First-principles data

harmonic transition-state theory on rev-vdW-DF2 run on dissociation of adsorbed CH3CH(CH3)NCHCH3 into CH3CH(CH3)NCCH3* and H* on Al-terminated NiAl(100) (remark: this method missed its lab check on barriers) finished: log10(k1/s⁻¹), forward step, T = 200 °C = 9.4, log10(k1/s⁻¹), forward step, T = 300 °C = 10.1, log10(k1/s⁻¹), forward step, T = 400 °C = 10.6, log10 of the reverse rate constant in s⁻¹ at 300 °C, per site at unit coverages = 7.5, base-10 logarithm of the reactive sticking coefficient at 300 °C = 0.0
r2SCAN run on a-InGaZnO (In:Ga:Zn = 1:2:1), O atom (bonded to 2 Ga and 1 Zn; 2.81 Å from the defect) at interstitial H (charge -1; as H on metal; nearest metals Zn at 1.6 Å, Ga at 1.9 Å, Ga at 3.0 Å, Ga at 3.1 Å and Ga at 3.2 Å) (remark: such values missed their lab check; a learned potential made the glass; usually not the lowest form at this charge) finished: ¹⁷O NMR quadrupolar coupling parameter C_Q = 5.08 MHz, asymmetry ηQ of the quadrupole coupling tensor = 0.64
r2SCAN run on additional Y atom in phosphosilicate glass (PSG) containing one P atom for every eight Si atoms, charge q = +1, average of all cells (remark: the glass is a bond-switching model; charge or spin leaves the guest in some cells) finished: Y Bader charge, transition-state configuration of migration = 2.27 e, total magnetization at the diffusion saddle point = 0.0 Bohr magnetons, shortest interatomic distance to Y at the migration transition state = 2.04 Å, deformation energy of the glass at the diffusion transition state = 9.11 eV
r2SCAN ΔSCF run on a-InGaZnO (In:Ga:Zn = 4:1:1), O atom (of a hydroxyl; neighbours In at 2.16 Å (which has 6 O), In at 2.23 Å (5 O), In at 2.51 Å (6 O); H at 0.988 Å; 0.99 Å from the defect) at interstitial H (charge +1; as a hydroxyl; nearest metals Ga at 2.6 Å, In at 2.6 Å, In at 2.8 Å, In at 3.0 Å and In at 3.3 Å) (remark: a learned potential made the glass; the structure isn't a minimum in HSE06; includes a lasting rearrangement of the glass; without the cell's charged background, about 0.2 eV higher per unit of positive charge) finished: O 1s core-level binding energy shift relative to the O average in the defect-free film = 1.31 eV
r2SCAN on r2SCAN+rVV10 geometries run on freestanding (101)-oriented tetragonal ZrO2 (P42/nmc) thin film with a thickness of 6 cation layers, both faces clean, 1 O vacancy and 2 substitutional Lu (Zr site, mid-film) per 45 Å² cell, (hkl) in the 3.6 × 3.6 × 5.2 Å setting (remark: not checked against measurements; the doped film is only metastable) finished: energy of solution of Lu from cubic bixbyite Lu2O3, releasing monoclinic ZrO2 = 0.011 eV per Lu, absolute change on doping in the vacuum-level difference between the two faces = 0.00 eV
RPBE//r2SCAN+rVV10 run on fluorinated bixbyite Y2O3(111), with 3.1 F per nm², reaction Y(NMe2)2* + F* → Y vacancy + YF(NMe2)2(g) at a top Y atom (originally bonded to 3 O and 3 F), 1.94 nm² cell (remark: not checked against measurements; a state may be metastable) finished: energy change on desorption of the etch product = 3.62 eV
PBEsol run on Ho-doped tetragonal (P42/nmc) Hf0.5Zr0.5O2 with Ho on 12.5% of cation sites and compensating vacancies on 3.12% of O sites, stress-free, Hf14Zr14Ho4O62 SQS supercell, one configuration (remark: the same calculation in r2SCAN+rVV10 missed its lab check) finished: E − E_Pca2_1 = -15.0 meV per formula unit
r2SCAN run on amorphous gallium-zinc oxide (1:1 Ga:Zn), O atom (bonded to 3 Ga; 3.53 Å from the defect) at an O vacancy (charge +2; the missing O was bonded to 2 Ga and 1 Zn; nearest metals Ga at 2.7 Å, Ga at 3.2 Å, Ga at 3.3 Å, Zn at 3.4 Å and Ga at 3.5 Å) (remark: not checked against measurements; a learned potential made the glass; includes a lasting rearrangement of the glass; without the cell's charged background, about 0.2 eV higher per unit of positive charge; with the core hole its sign may differ) finished: initial-state O 1s core-level binding energy shift relative to the O average in the defect-free film = 0.43 eV, initial-state chemical shift of the O 1s XPS binding energy from the same atom's defect-free value = 0.04 eV